{"formula": "Br on Se's site in free-standing monolayer InSe", "xc": "rev-vdW-DF2", "remark": "depends on the cell's size; such values missed their lab check", "transition level above valence band (0/-1) [eV]": 1.77, "transition level below conduction band (0/-1) [eV]": -0.31, "transition level relative to the vacuum level (0/-1) [eV]": -4.39}
{"formula": "Cr_S defect in a free-standing 2H-WS2 monolayer", "xc": "r2SCAN+rVV10", "remark": "such values missed their lab check", "transition level above valence band (+1/0) [eV]": 0.35, "transition level below conduction band (+1/0) [eV]": 1.63, "transition level relative to the vacuum level (+1/0) [eV]": -5.61, "transition level above valence band (0/-1) [eV]": 1.45, "transition level below conduction band (0/-1) [eV]": 0.52, "transition level relative to the vacuum level (0/-1) [eV]": -4.50}
{"formula": "Ta on Mo's site beside O on S's site in free-standing monolayer 2H-MoS2", "xc": "HSE06", "remark": "such values missed their lab check", "transition level above valence band (+1/0) [eV]": -0.20, "transition level below conduction band (+1/0) [eV]": 2.42, "transition level relative to the vacuum level (+1/0) [eV]": -6.57, "transition level above valence band (0/-1) [eV]": 0.79, "transition level below conduction band (0/-1) [eV]": 1.44, "transition level relative to the vacuum level (0/-1) [eV]": -5.59}
{"formula": "MgO", "sg": "Fm-3m", "case": "Cu on Mg's site, in its lowest form at each charge", "xc": "r2SCAN", "remark": "not checked against measurements", "transition level above valence band (0/-1) [eV]": 3.09, "pressure coefficient of the transition level's height above the valence band (0/-1) [meV/GPa]": 25, "pressure coefficient of the transition level's depth below the conduction band (0/-1) [meV/GPa]": 36}
{"formula": "cuprite Cu2O", "case": "H_{i}–H_{i} complex, in its lowest form at each charge", "xc": "DD-r2SCAN", "remark": "not checked against measurements", "transition level above valence band (+1/0) [eV]": 0.20, "pressure coefficient of the transition level's height above the valence band (+1/0) [meV/GPa]": -22, "pressure coefficient of the transition level's depth below the conduction band (+1/0) [meV/GPa]": 42}
{"formula": "4H-SiC", "sg": "P63mc", "case": "P on C's site next to a vacancy of Si, on the hexagonal site of Si and the quasi-cubic site of C, net spin 1 μB at charge 0 and 0 μB at charge -1", "xc": "HSE06", "remark": "the same atoms are lower as another defect; the spin is unsure; it has rearranged away from the named sites; one charge would lose its carrier to a band", "transition level above valence band (0/-1) [eV]": 3.21, "transition level below conduction band (0/-1) [eV]": -0.06}
{"formula": "orthorhombic Sb2Se3", "case": "point defect Ge_{Sb}, on the 4c site with 6 Se neighbours at a mean 2.95 Å", "xc": "DD-RSH-CAM", "remark": "this method missed its lab check", "transition level above valence band (+3/-1) [eV]": 0.45, "transition level below conduction band (+3/-1) [eV]": 0.95}
{"formula": "HfZrO4", "sg": "Cmmm", "case": "Fe on Hf's site", "xc": "DD-RSH-CAM", "remark": "less sure for a partly filled d or f shell; this method missed its lab check", "transition level above valence band (+2/-1) [eV]": 1.31, "transition level below conduction band (+2/-1) [eV]": 5.14, "transition level above valence band (-1/-2) [eV]": 4.17, "transition level below conduction band (-1/-2) [eV]": 2.28}
{"formula": "additional gallium atom in the amorphous AlN matrix", "case": "mean over cells' lowest sites", "xc": "DD-PBE0 on r2SCAN geometries", "remark": "not checked against measurements; a learned potential made the glass; charge or spin leaves the guest in some cells", "transition level above valence band (+1/0) [eV]": 3.14}
{"formula": "silicon atom replacing gallium in a free-standing GaSe monolayer", "xc": "r2SCAN+rVV10+SOC", "remark": "such values missed their lab check", "transition level above valence band (+1/-1) [eV]": 1.89, "transition level below conduction band (+1/-1) [eV]": 0.68, "transition level relative to the vacuum level (+1/-1) [eV]": -4.17}
{"formula": "an extra La atom in amorphous Si2N2O", "case": "mean over cells' lowest sites", "xc": "DD-PBE0 on r2SCAN geometries", "remark": "not checked against measurements; a learned potential made the glass; the guest binds to a flaw of the glass in some cells", "transition level above valence band (+3/+1) [eV]": 1.97}
{"formula": "diamond (C)", "case": "point defect Au_{C}", "xc": "r2SCAN with HSE06 band edges", "remark": "spin-orbit coupling matters here, and is left out; less sure for a partly filled d or f shell; an unsure finite-size correction; the host's gap may be too narrow", "transition level above valence band (+2/+1) [eV]": 0.80, "transition level below conduction band (+2/+1) [eV]": 4.50}
{"formula": "zinc-blende InSb", "sg": "F-43m, No. 216", "case": "point defect F_{Sb}", "xc": "r2SCAN+rVV10 with HSE06 band edges", "remark": "an unsure finite-size correction; a charge may not be stable; spin-orbit coupling matters here, and is left out; this method missed its lab check", "transition level above valence band (+2/0) [eV]": 0.10, "transition level below conduction band (+2/0) [eV]": 0.26}
{"formula": "ceria (CeO2)", "case": "point defect Al_{Ce}", "xc": "HSE06", "remark": "r2SCAN misplaces the host's 4f levels; the host's gap may be too narrow; not checked against measurements", "transition level above valence band (+3/+2) [eV]": 0.91, "transition level below conduction band (+3/+2) [eV]": 2.72, "transition level above valence band (+2/+1) [eV]": 1.32, "transition level below conduction band (+2/+1) [eV]": 2.30, "transition level above valence band (+1/-1) [eV]": 1.76, "transition level below conduction band (+1/-1) [eV]": 1.86}
{"formula": "wurtzite ZnO", "sg": "P63mc", "case": "interstitial H", "xc": "DD-RSH-CAM + a hydrogenic model with r2SCAN's band mass", "remark": "the host's gap may be too wide; this method missed its lab check", "transition level above valence band (+1/0) [eV]": 3.91, "transition level below conduction band (+1/0) [eV]": 0.03, "measured": "ZnO (P63mc): defect level below the conduction band = 53 meV (for H, donor, bond-centred interstitial), defect level below the conduction band = 0.05 eV (for H, donor, interstitial)"}
{"formula": "InGaZnO4", "sg": "P2/m, No. 10", "case": "F_{O}–F_{i} complex, with its cations ordered, in its lowest form at each charge", "xc": "HSEsol", "remark": "not checked against measurements", "transition level above valence band (+2/+1) [eV]": 0.03, "pressure coefficient of the transition level's height above the valence band (+2/+1) [meV/GPa]": -17, "pressure coefficient of the transition level's depth below the conduction band (+2/+1) [meV/GPa]": 40}
{"formula": "V_Zr defect in a suspended 1T-ZrS2 monolayer", "xc": "HSE06", "remark": "one charge is never the lowest in HSE06 (negative U); such values missed their lab check", "transition level above valence band (+2/+1) [eV]": 0.75, "transition level below conduction band (+2/+1) [eV]": 1.30, "transition level relative to the vacuum level (+2/+1) [eV]": -6.36, "transition level above valence band (+1/0) [eV]": 0.19, "transition level below conduction band (+1/0) [eV]": 1.87, "transition level relative to the vacuum level (+1/0) [eV]": -6.92}
{"formula": "rutile TiO2", "case": "point defect Co_{i}", "xc": "r2SCAN with HSE06 band edges", "remark": "a lower state may be missing; less sure for a partly filled d or f shell; the host's gap is unsure", "transition level above valence band (+4/+3) [eV]": 0.74, "transition level below conduction band (+4/+3) [eV]": 2.64, "transition level above valence band (+3/+2) [eV]": 2.21, "transition level below conduction band (+3/+2) [eV]": 1.16, "transition level above valence band (+2/+1) [eV]": 2.57, "transition level below conduction band (+2/+1) [eV]": 0.81}
{"formula": "monoclinic ZrO2", "sg": "P21/c, No. 14", "case": "point defect W_{Zr}, net spin 1 μB at charge +1 and 2 μB at charge 0", "xc": "DD-r2SCAN", "transition level above valence band (+1/0) [eV]": 3.79, "transition level below conduction band (+1/0) [eV]": 2.22}
{"formula": "a vacancy of W beside O on Se's site in free-standing monolayer 2H-WSe2", "xc": "r2SCAN+rVV10", "remark": "such values missed their lab check", "transition level above valence band (-1/-2) [eV]": 1.83, "transition level below conduction band (-1/-2) [eV]": -0.13, "transition level relative to the vacuum level (-1/-2) [eV]": -3.51}
{"formula": "beta-Si3N4", "case": "point defect C_{i}, net spin 0 μB at charge +4 and 1 μB at charge +3", "xc": "HISS", "remark": "an unsure charge correction; this method missed its lab check", "transition level above valence band (+4/+3) [eV]": 0.51, "transition level below conduction band (+4/+3) [eV]": 6.12}
{"formula": "In on Ga's site in free-standing monolayer GaS", "xc": "r2SCAN+rVV10", "remark": "the carrier is lower when delocalised; such values missed their lab check", "transition level above valence band (0/-1) [eV]": 3.19, "transition level below conduction band (0/-1) [eV]": -0.38, "transition level relative to the vacuum level (0/-1) [eV]": -3.30}
{"formula": "sinoite (Si2ON2)", "case": "point defect Ag_{i}", "xc": "DD-RSH-CAM", "remark": "a lower state may be missing; the carriers may be the host's own; less sure for a partly filled d or f shell; a charge may not be stable; the host's gap may be too wide; this method missed its lab check", "transition level above valence band (+1/0) [eV]": 6.15, "transition level below conduction band (+1/0) [eV]": 1.96, "transition level above valence band (0/-1) [eV]": 6.39, "transition level below conduction band (0/-1) [eV]": 1.71}
{"formula": "O_i defect in amorphous In-Ga oxide, cation ratio In:Ga = 2:1", "case": "at a site where it rests at charge 0 as a peroxide ion, with O bonded to Ga at 2.14 Å, In at 2.24 Å, In at 2.44 Å, and O bonded to Ga at 2.05 Å, In at 2.23 Å, In at 2.40 Å, In at 2.63 Å", "xc": "HSE06", "remark": "a learned potential made the glass; not checked against measurements, and a related check on crystals missed; one site in one model", "transition level above valence band (0/-2) [eV]": 1.31}